Crystal	Symmetry	Case	Theory	Remark	Result	experiment
D019 Fe3Ge	No. 194	(0001) surface plane, film thickness 8.3 Å	GGA-PBEsol	-	density of states within about 0.2 eV of the Fermi level 0.800 states/eV per atom; spin polarisation near the Fermi level -22.16 %; largest spin moment on one atom 2.230 μB	-
β-Si3N4	P63/m	(0001) surface, 5.8 Å film	PBEsol+D3	doubtful: it includes the strain energy of another functional's geometry	surface energy 3.12 J/m2	Si3N4 (phase not stated): mean surface energy = 1.8 J/m² (clean powder surface)
ordered Sn0.5Ge0.5S0.5Se0.5	No. 26	-	GGA-PBEsol	-	formation energy -0.38 eV/atom	-
GeSi5	Cm	neutral Si vacancy (site 4 of 10), 36-atom cell	r²SCAN	-	mean outward shift of the defect site's first shell of neighbours -0.216 Å; largest shift of a host atom 0.397 Å	-
W2TeSSe2	Pm	-	PET-OMAD-S (machine-learned potential)	doubtful: it includes the strain energy of another functional's geometry	energy of mixing from WSSe and WTeSe in the Pm structure 11.77 meV/atom	-
GeSiN2O	No. 4	substitutional B on the Si site, x_B = 25%	GGA-PBE	-	net spin moment of the cell 1 μB; largest spin moment on one atom 0.226 μB	-
Bi3SbTe6	No. 6	freestanding sheet, 2 monolayers	PET-MAD-S 1.6+D3(BJ) (machine-learned potential)	-	cleavage energy 0.32 J/m2	-
Bi2Sb2S3Te3	C2/m	sheet, 1 layer	optB88-vdW	-	formation energy -0.19 eV/atom	-
antimony selenide	No. 62	freestanding sheet, 1 ML	rev-vdW-DF2	-	electron affinity 4.55 eV	Sb2Se3 (Pnma): electron affinity = 4.15 eV
CoAl3	R-3m	-	DFT-LDA	-	net magnetic moment 0.10 μB/atom	-
CoNi2Si6	No. 139	(100) surface plane, film thickness 7.6 Å	GGA-PBEsol	doubtful: it includes the strain energy of another functional's geometry	surface energy 1.69 J/m2	-
ordered LiZn0.5Cd0.5P	No. 115	-	PET-OMAD-S+D3(BJ) (machine-learned potential)	-	volume 16.0 Å³/atom	-
In7As6Sb	No. 119	substitutional Sn on the In site (site 4 of 4), x_Sn = 7.14%	GGA-PBEsol	-	computed gap between filled and empty levels 0.000 eV	-
bcc iron	No. 229	(111) surface plane, film thickness 10.6 Å	MACE-MPA-0 (machine-learned potential)	-	surface energy 2.70 J/m2	Fe (Im-3m): mean surface energy = 2.1 J/m² (generally measured just below the melting point)
Ge3C	No. 156	substitutional Sb on the Ge site (next to 4 Ge), 1 out of 27	GGA-PBEsol	-	lattice constant a 3.611 Å; lattice constant c 6.165 Å; mean distance from the doped site to its 4 nearest neighbours 2.545 Å; change in volume per atom 1.919 %	-
PtNiGe2	Pmn21	(100) surface, 7.2 Å film	GGA-PBEsol	-	mean distance to the nearest neighbour 2.383 Å; distance between the film's outermost nuclei 5.655 Å; shortest distance between two atoms 2.306 Å	-
hcp ruthenium	No. 194	(0001) surface plane, film thickness 12.7 Å	GGA-PBEsol	-	mean distance to the nearest neighbour 2.586 Å; distance between the film's outermost nuclei 10.47 Å; shortest distance between two atoms 2.563 Å	-
Al2CS	No. 160	(11-20) surface plane, film thickness 6.9 Å	GGA-PBEsol	-	ionization energy 4.90 eV	-
CrMnTe2	No. 123	-	GGA-PBE	-	volume 23.4 Å³/atom	-
Ga2AlAs3	No. 156	(11-20) surface plane, film thickness 10.0 Å	r²SCAN+rVV10	-	ionization energy 5.34 eV	-
niobium disulfide	No. 194	freestanding sheet, 2 monolayers	PBE+D3(BJ)	-	work function 6.12 eV	-
Ga4PbSi	No. 160	substitutional Cd on the Pb site, 1 out of 4	GGA-PBEsol	-	density of states within about 0.4 eV of the Fermi level 0.404 states/eV per atom	-
ordered SnSi1.5Ge1.5C	No. 8	substitutional In on the Sn site (3-fold site), 1 out of 6	MACE-MPA-0 (machine-learned potential)	doubtful: it relaxed to a cell whose proportions differ from the given one's by over 8%	substitution energy -0.49 eV	-
TiHf2NbO8	No. 47	neutral missing O atom (next to 2 Hf and 1 Nb), supercell of 36 atoms	DFT-LDA	-	mean outward shift of the defect site's first shell of neighbours -0.088 Å; largest shift of a host atom 0.264 Å	-
Ba2CuO2Cl	R-3m	neutral Cu vacancy, 24-atom cell	GGA-PBEsol	-	mean outward shift of the defect site's first shell of neighbours 0.298 Å; largest shift of a host atom 0.298 Å	-
LaSc3	No. 221	-	r²SCAN	-	volume 27.9 Å³/atom	-
PtSeTe	P3m1	(11-20) surface, 3.9 Å film	GGA-PBEsol	-	ionization energy 4.21 eV	-
ordered MgGa1.5Al0.5O4	No. 44	neutral missing Mg atom, supercell of 28 atoms	PW91	-	net spin moment of the cell 2 μB; largest spin moment on one atom 0.368 μB	-
YLuTa2O8	No. 3	-	GGA-PBE	-	longitudinal speed of sound in a polycrystal 4.311 km/s; transverse speed of sound in a polycrystal 2.463 km/s; elastic Debye temperature 351.0 K	-
ordered Sn0.5Si0.125Ge0.375	No. 6	neutral missing Sn atom (site 1 of 4), relative to the pure elements, supercell of 32 atoms	GGA-PBEsol	-	formation energy 2.51 eV	-
Cs3AlO3	No. 14	substitutional P on the O site (site 2 of 3), 1 out of 12	GGA-PBE	doubtful: it includes the strain energy of another functional's geometry	substitution energy 4.55 eV	-
ordered ZnSn0.5Ge0.5O3	No. 146	substitutional Au on the Zn site (3-fold site), 1 out of 8	PBE+D3	doubtful: it includes the strain energy of another functional's geometry	substitution energy 4.92 eV	-